DFT results

At the PBEsol level, NiPtBi3 (P2_1/m) (+0.75% uniaxial strain parallel to [001]) shows a volume of 22.9 Å³/atom.

At the PBEsol level, CeRhIn (P-62m) (+0.75% equibiaxial strain in (0001)) shows a volume of 21.2 Å³/atom.

At the r2SCAN level, HfRh5 (Cmmm) shows a volume of 14.6 Å³/atom.

According to PET-OMat-S (machine-learned potential), RhAg6 (I4/mmm) has a volume of 17.2 Å³/atom.